DFT results

Crystal	Space group	Case	Theory	Remark	Result
(0 1 0)-oriented monoclinic ordered Ga1.5Al0.5NAs surface	Cm	5.3 Å thick film	DFT-HSE06	doubtful: it includes the strain energy of another functional's geometry	surface energy 0.33 J/m2
Sn6Se4S	C2	-	DFT-PBEsol	-	energy of formation -0.33 eV/atom
monoclinic Ta2NbCo2Mo4	C2/m	-	MACE-MPA-0 (machine-learned potential)	-	shear modulus (Hill average) 78.72 GPa; Young's modulus (Hill average) 210.5 GPa; highest zone-centre vibration of the computed cell 229.3 cm⁻¹; Poisson's ratio (Hill average) 0.337; longitudinal speed of sound in a polycrystal 5.297 km/s; transverse speed of sound in a polycrystal 2.625 km/s
(1 0 0)-oriented monoclinic Ni2Ge3O8 surface	C2/m	14.1 Å thick film	DFT-PBEsol	-	calculated band gap 0.44 eV
monoclinic Ag2HgGeSTe3	Cm	point defect Se_S, 1 in every 4 substituted	DFT-HSE06	-	calculated widest gap near the Fermi level 0.643 eV; calculated gap between filled and empty levels 0.643 eV
cubic W6PtAl	Pm-3	-	BEEF-vdW	-	density of states within about 0.4 eV of the Fermi level 0.526 states/eV per atom
C15 LaPt2	Fd-3m	Au substituting for Pt, 1 in 16	DFT-PBEsol	-	density of states within about 0.4 eV of the Fermi level 0.507 states/eV per atom
Sc2Se	-	(100) film, ≈7 Å thick, Sc → Lu substitution at the outermost Sc sites	DFT-HSE06	-	calculated band gap 0.00 eV
(1 0 0)-oriented monoclinic AuAsTe surface	C2/m	22.9 Å thick film	DFT-PBEsol	-	density of states within about 0.2 eV of the Fermi level 0.234 states/eV per atom
tetragonal Ba2TiRuO6	P4/mmm	neutral point defect Va_O (next to 1 Ru and 1 Ti), 40-atom simulation cell	HSE12s	-	density of states within about 0.4 eV of the Fermi level 0.221 states/eV per atom
(11-20)-oriented hexagonal MgV4GaC2 surface	P-6m2	4.4 Å thick film	DFT-HSE06	-	calculated band gap 0.00 eV
orthorhombic MnFeGe	Pnma	-	DFT-r2SCAN	doubtful: it includes the strain energy of another functional's geometry	energy of formation -0.16 eV/atom